Calculated properties

harmonic transition-state theory on rev-vdW-DF2 gives the reaction CNH2* → NH2* + C* on Sc/Si-terminated ScSi(010) (axes c < a < b) (remark: this method missed its lab check on barriers) a log10 of the forward rate constant in s⁻¹ (200 °C) of 5.1, a log10 of the forward rate constant in s⁻¹ (300 °C) of 6.6, a log10 of the forward rate constant in s⁻¹ (400 °C) of 7.7 and a log10 of the backward rate constant in s⁻¹ (300 °C, per site at unit coverages) of -1.7. rev-vdW-DF2//r²SCAN+rVV10 predicts that the reaction As4(g) → As4* (adsorption of a growth species) on clean InSb(110) (1.80 nm² cell) (remark: not checked against measurements) has an adsorption energy (negative if bound) of -0.74 eV. transition-state theory on r²SCAN+rVV10 predicts that the reaction GeH4(g) + H* → GeH3* + H2(g) (exchange with a surface group; the molecule's Ge atom gives one of its own H atoms to the leaving group, and takes the surface's) at a surface Ge atom on hydrogen-passivated germanium (111) surface (1.25 nm² surface cell) (remark: not checked against measurements) has a log10 of the rate of crossing the barrier in s⁻¹ (from the gas at 1 Torr, per free site, 300 °C) of -11.9, a log10 of the rate of crossing the barrier in s⁻¹ (from the gas at 1 Torr, per free site, 400 °C) of -9.4 and a log10 of the rate of crossing the barrier in s⁻¹ (from the gas at 1 Torr, per free site, 500 °C) of -7.4. r²SCAN+rVV10 predicts that polar orthorhombic (Pca21) HfO2 with Ca on 6.25% of the cation sites and W on 6.25% of the cation sites (cell and ions relaxed to zero stress, single Hf28Ca2W2O64 SQS cell) (remark: not checked against measurements) has a mean optical permittivity of 4.83. r²SCAN predicts that a Ge vacancy near the interface of HfO2 on Ge(001) (7.5 Å into the Ge from interface 1, the upper (001) face of Ge against HfO2, at a site bonded to 4 Ge, Fermi level at the VBM of Ge, against Ge) (remark: one site in one model; not converged with the cell's size; an unsure charge correction; not checked against measurements) has a formation energy (charge -4) of 4.20 eV. HSE06 predicts that Zn at the Al position in rhombohedral perovskite lanthanum aluminium oxide (ground-state configuration in each charge state) (remark: rough, as the host's stress is far from linear; not checked against measurements) has a pressure coefficient of the transition level's height above the valence band (+1/0) of 9 meV/GPa and a pressure coefficient of the transition level's depth below the conduction band (+1/0) of -18 meV/GPa. HSE06 gives the complex formed by Zn at the Al position and C at the Al position in corundum (aluminum(III) oxide) (charge -1, spin 1/2, about C1 symmetry, nucleus: O with 1 C at 1.39 Å and 3 Al at 1.95 to 2.22 Å, 1.39 Å from the atom with the most spin) a net p spin on the atom (in its PAW sphere) of 0.044 electrons. r²SCAN + Landauer transport gives Ti at the Σ3 (112)[1-10] symmetric tilt grain boundary in fcc Rh (substituting for Rh, 1.41 solute atoms per nm²) (remark: this method missed its lab check on pure metals' clean boundaries; may not be converged) a specific resistance added to the clean boundary's of 0.044 fΩ m², a specific resistance of 0.412 fΩ m², a mean electron reflection probability of 48.8 % and a Landauer conductance per area of 1.185 ×10¹⁵ S/m². HSE06 ΔSCF on r²SCAN+rVV10 geometries gives a C atom (in C6H18N3Ti; bonded to 3 H and N; one of 6 alike) of the adsorbed product of the step O-H* + Ti(NMe2)4 → O-Ti(NMe2)3* + HNMe2 on hydroxylated β-Ga2O3(010) surface with 5.8 terminal and 5.8 bridging OH groups per nm² (adsorbed at an areal density of 0.73/nm²) (remark: not checked against measurements; the product may have lower forms) a core-level C 1s binding-energy shift (relative to C bonded to 3 H and N in gaseous Ti(NMe2)4, a mean over 8 such atoms) of -0.29 eV. r²SCAN+rVV10 gives the band of the bend of NH bonded to three Al (the highest in wavenumber of 3 such; one mode per cell) at the reacting site after the step N-H* + N-Hf(NH2)3* → (N)2Hf(NH2)2* + NH3 (earlier: HfCl4 binds at N-H and loses Cl as HCl, then NH3 replaces the grafted group's Cl with NH2, releasing HCl (three times)) on AlN(10-10), with one NH2 on each top Al and one H on each top N (0.9 nm² cell) (remark: the product may have lower forms) a harmonic wavenumber of 1060 cm-1 and a harmonic wavenumber with D in place of H of 813 cm-1. r²SCAN gives an O atom (bonded to 2 Ga and 2 Zn; 2.55 Å from the defect) at an O vacancy with one H 2.5 Å away (charge +1; as H on metal; the missing O was bonded to 3 Ga; the metals nearest to the vacant site are Ga at 1.8 Å, Ga at 2.2 Å, Ga at 2.3 Å, Zn at 2.8 Å and Ga at 3.1 Å) in amorphous 1:4:1 indium-gallium-zinc oxide (remark: such values missed their lab check; a learned potential made the glass) a quadrupole coupling C_Q of ¹⁷O of -2.32 MHz and a field-gradient asymmetry η of 0.53. harmonic transition-state theory on RPBE//rev-vdW-DF2 gives (CH3)2NNH2* → N(CH3)2* + NH2* on the Ru(0001) surface with 1.3 PhEt nm⁻² preadsorbed (1.59 nm² cell, PhEt: ethylbenzene) (remark: may be too fast, as any rise to the separated fragments isn't counted) a log10 of the forward rate constant in s⁻¹ (200 °C) of 8.6, a log10 of the forward rate constant in s⁻¹ (300 °C) of 9.5 and a log10 of the forward rate constant in s⁻¹ (400 °C) of 10.1. optB88-vdW//rev-vdW-DF2 gives Hf(NH)F3(ads) → Hf(NH)F2(ads) + F(ads) on HfN(100) with mixed Hf/N termination (remark: this method puts whole depositions too far uphill) a reaction energy (each species adsorbed separately) of 0.67 eV. PW6B95-D3(BJ)//ωB97X-D3(BJ) predicts that the RhCl3·CH3CH(CH3)OH adduct preceding gas-phase protolysis to Rh(CH3CH(CH3)O)Cl2 and HCl (2S+1 = 1) (remark: not checked against measurements; a ground state's spin is unsure) has an enthalpy at 298 K relative to the separated reactants of -108.2 kJ/mol. r²SCAN with HSE06 band edges predicts that Er at the Nb position in trigonal lithium metaniobate (best-case growth conditions for incorporation, μ_Er = -8.53 eV and μ_Nb = -7.72 eV with the elemental standard states as zero) (remark: the guest's 4f shell is frozen; not checked against measurements) has a formation energy with Fermi level at valence band top (charge 0) of 4.24 eV, a formation energy with Fermi level at valence band top (charge -2) of 7.04 eV and a formation energy with Fermi level in mid gap of 2.01 eV. r²SCAN-D4/SMD//B3LYP-D4 with 12 explicit outer waters predicts that the solution-phase reaction C2H5NO2 + [Sn(OH)6]²⁻ → H2O + [Sn(C2H4NO2)(OH)5]²⁻ (solvent: water) (ligand, in any protonation state: glycinate) (remark: not checked against measurements, and ωB97M-V/SMD's mean absolute error on binding constants is 2.5 log units) has a log10 of the equilibrium constant at 25 °C of -1.0. rev-vdW-DF2 gives CH2NC/C54-TiSi2(131) (Si/Ti-terminated, axis convention a < b < c) a shortest bond from adsorbate C to surface Si of 1.85 Å, a shortest bond from adsorbate C to surface Ti of 2.05 Å, a shortest bond from adsorbate N to surface Ti of 2.12 Å, a longest C-N bond length within the adsorbate of 1.36 Å and a C-H bond length within the adsorbate of 1.09 Å. r²SCAN gives an O vacancy near the interface of SiO2 on Si3N4 (model 2) (a-SiO2 side, 3.2 Å from interface 1, site with 2 Si nearest neighbors) (remark: one site in one model; the same calculation in HSE06 missed its lab check) a transition level above valence band of amorphous Si3N4 (0/-1) of 3.33 eV. transition-state theory with Eckart tunneling on r²SCAN-D4//ωB97X-D3(BJ) predicts that the vapor-phase conversion of SiH2(OCH3)2 and AlH3 into SiH3OCH3 and AlH2(CH3O) by exchange of ligands (remark: not checked against measurements; overstated, as the saddle lies below the reactants) has a log10 of the rate constant in cm³ molecule⁻¹ s⁻¹ (100 °C, high-pressure limit) of -9.3, a log10 of the rate constant in cm³ molecule⁻¹ s⁻¹ (200 °C, high-pressure limit) of -9.3, a log10 of the rate constant in cm³ molecule⁻¹ s⁻¹ (300 °C, high-pressure limit) of -9.4 and a log10 of the rate constant in cm³ molecule⁻¹ s⁻¹ (400 °C, high-pressure limit) of -9.7. rev-vdW-DF2 predicts that CH3OH* dissociation to CH3O* + H* on I/Mo(321) with 6.3 I atoms/nm² (surface cell area 1.11 nm²) (remark: this method missed its lab check on clean surfaces' barriers; the layer rearranges into a higher form than its reference, and a lower one may exist) has an activation barrier from the adsorbed reactant of 0.39 eV, a reverse activation barrier from the separately adsorbed products of 1.64 eV and an energy of the transition state less that on the clean surface, both relative to the gas of 0.43 eV. PBEsol ΔSCF on r²SCAN+rVV10 geometries gives a surface Zn atom (bonded to 3 O, and to S of the adsorbate; 0.1 Å above the adsorbate-free surface's top heavy atom; Zn-O 1.91 to 2.01 Å, Zn-adsorbate S 2.43 Å) beside reacted H2S (split into SH (on Zn) and H (on O)) on clean (10-10) surface of wurtzite ZnO (adsorbed at an areal density of 0.75/nm²) (remark: its lab check passed, but had no case like this; other products may be lower) a core-level Zn 2p3/2 binding-energy shift (relative to the substrate's own line) of 0.23 eV. PBEsol on r²SCAN geometries gives one impact of a neutral 5 eV Cl atom on rearranged form of amorphous SiO2 with F (incident along the normal, on a line that passes 0.56 Å from F 1.4 Å below the top and 0.92 Å from Si 2.3 Å below the top, slab at 0 K, at the moment of the greatest force on the projectile) (remark: not checked against measurements; one trajectory, not a mean; a learned potential made the glass) a potential energy (relative to the slab at rest and the projectile far away) of 1.76 eV. HSE06-D3(BJ)//r²SCAN+rVV10 predicts that the etch step (*N)3Si(NH2) + HF(g) → (*N)2SiF(NH2) + *NH (HF breaking the Si-N back bond, with a neighbouring group of the surface as the proton's relay) on amorphous Si3N4 with 4.3 NH2 and 4.3 NH per nm² (at the Si that starts bonded to N at 1.72, N at 1.75, N at 1.77 and N at 1.77 Å, whose 1.77 Å bond breaks, 1.16 nm² cell) (remark: r2SCAN+rVV10 missed its lab check on barriers; a barrierless path may exist; a higher saddle may lie on the way; its edge-sharing tetrahedra may be unusually reactive; one patch of a glass that a learned potential made; one site of one small amorphous model; the saddle covers only a later part of the step; the surface is metastable, as it has a lower form) has an activation barrier (from the adsorbed state) of 2.18 eV and a transition-state energy (relative to the separated reactants) of 1.24 eV. HSE06 on r²SCAN geometries predicts that an O atom (bonded to 3 In; 3.67 Å from the defect) at an O vacancy (charge +2; the missing O was bonded to 4 In; nearest metals In at 2.3 Å, In at 2.4 Å, In at 2.6 Å, In at 2.7 Å and Ga at 3.3 Å) in amorphous In-Ga-Zn oxide (In:Ga:Zn = 3:2:1) (remark: such values missed their lab check; a learned potential made the glass; the structure isn't a minimum in HSE06) has a quadrupole coupling C_Q of ¹⁷O of 5.76 MHz. r²SCAN-D4//ωB97X-D3(BJ) predicts that MoCl4 + HBr → MoBrCl3 + HCl (gas-phase protonolysis) (remark: the same calculation in ωB97M-V missed its lab check on activation energies) has an activation enthalpy at 298 K (from separated reactants, triplet path) of 48.9 kJ/mol. PBEsol ΔSCF on r²SCAN+rVV10 geometries predicts that a C atom (in C2H5Zn; bonded to 2 H, C and Zn) of the adsorbed product of the step ZnEt2 → ZnEt* + Et* on uncovered (100) face of copper (adsorbed at an areal density of 0.99/nm²) (remark: not checked against measurements; the product may have lower forms) has a core-level C 1s binding-energy shift (relative to C bonded to 2 H, C and Zn in gaseous ZnEt2, after adding the adsorbate-free surface's work function) of -1.66 eV. rev-vdW-DF2 predicts that the bond scission of adsorbed CHNH2 that gives CNH2* and H* on platinum (111) (remark: this method missed its lab check) has an activation barrier from the adsorbed reactant of 0.73 eV. r²SCAN predicts that zinc- and titanium-codoped wurtzite AlN, with 8.33% and 8.33% of cation sites occupied, respectively ((0001) epitaxial film, -3% biaxial strain, alloy modeled by one Al40Zn4Ti4N48 SQS, polarization reversal of 48 formula units along the lowest path found without constraints) (remark: not checked against measurements; may be too low) has a switching barrier of 85.7 meV per formula unit. HSE06 gives F at the O position in bromellite (beryllium monoxide) (total magnetic moment 0 μB for q = +1 and 1 μB for q = 0) (remark: one charge is never the lowest (negative U); the carrier changes its orbital on the way; from an extrapolated curve; such barriers missed their lab check, and real ones can be far lower) a Marcus capture barrier (electron capture at charge +1) of 0.11 eV. PBEsol ΔSCF on HSE06 geometries predicts that an O atom (bonded to 1 O at 1.48 Å and 2 In at 2.07 to 2.44 Å; 2.8 Å from the defect's centre; 5.8 Å into the amorphous InGa3Zn2O8 from the other interface) at interstitial O (charge 0; 6.4 Å into the amorphous InGa3Zn2O8 from the interface) in a stack of amorphous Al2O3/amorphous InGa3Zn2O8 heterostructure (remark: atoms' shifts narrowly missed their lab check; one small model of the interface; includes a wider rearrangement of the stack; atoms move off their sites; a final state kept from drawing electrons into an empty level) has a core-level O 1s binding-energy shift (relative to the mean line inside the amorphous InGa3Zn2O8 without the defect) of 1.42 eV, an initial-state part of the O 1s shift (relative to the mean line inside the amorphous InGa3Zn2O8 without the defect) of 1.34 eV and a final-state (screening) part of the O 1s shift (relative to the mean line inside the amorphous InGa3Zn2O8 without the defect) of 0.08 eV. HSE06 ΔSCF on r²SCAN geometries gives an O atom (neighbours Ga at 1.84 Å (which has 4 O), Zn at 2.00 Å (4 O), Zn at 2.07 Å (3 O), Zn at 2.28 Å (4 O); 2.63 Å from the defect) at interstitial H (charge -1; as H on metal; nearest metals Zn at 1.7 Å, Zn at 1.7 Å, In at 3.2 Å, In at 3.2 Å and Zn at 3.5 Å) in amorphous 2:1:2 indium-gallium-zinc oxide (remark: not checked against measurements; a learned potential made the glass; usually not the lowest form at this charge; without the cell's charged background, about 0.2 eV higher per unit of positive charge) a core-level O 1s binding-energy shift (relative to its element's mean in the defect-free film) of -0.44 eV. RPBE//r²SCAN+rVV10 gives the etch step *YBr + HBr(g) → *YBr-Br + H (on 1 O) (HBr splitting its H-Br bond; once the site has reacted with 1 HBr) on Y2O3(111) (bixbyite, Ia-3, clean surface) (1.94 nm² surface cell) (remark: not checked against measurements) a reaction energy (from the separated reactants to the product) of -1.01 eV.